Calculated properties

## C4H10N8NiS2 (C2/c)
r²SCAN+rVV10 results
N–H nearest-neighbor distance: 1.01 angstrom
C–N nearest-neighbor distance: 1.30 angstrom
C–S nearest-neighbor distance: 1.72 angstrom
Ni–N nearest-neighbor distance: 1.84 angstrom

## HfZrC2 (R-3m)
DFT-r2SCAN results
absorption cross section per unit volume of a small sphere in water from 400 to 700 nm: 16 μm²/μm³
absorption cross section per unit volume of a small sphere in water from 700 to 1350 nm: 6.7 μm²/μm³

## BaNiSn2 (Cmcm)
DFT-r2SCAN results
elastic tensor component C44: 41.4 GPa
elastic tensor component C55: 32.4 GPa
elastic tensor component C66: 35.4 GPa

## BaMg2GaSi (I4mm)
DFT-r2SCAN results
absorption cross section per unit volume of a small sphere in water from 400 to 700 nm: 16 μm²/μm³
absorption cross section per unit volume of a small sphere in water from 700 to 1350 nm: 6.2 μm²/μm³

## RbBiMgTe3 (P2_1/m)
r²SCAN+rVV10 results
electron band mass: 0.29 m₀

## MgZr2Au6 (C2/m)
DFT-r2SCAN results
ρλ figure of merit along the worst transport axis: 26.1 ×10⁻¹⁶ Ω m²

## La2CrSbO7 (Imma)
DFT-HSE06 results
calculated energy band gap: 3.20 eV

## Y3NiAl3Sn2 (P-62m)
DFT-r2SCAN results
interband ε2 at 3 eV: 17
interband ε2 at 5 eV: 8.4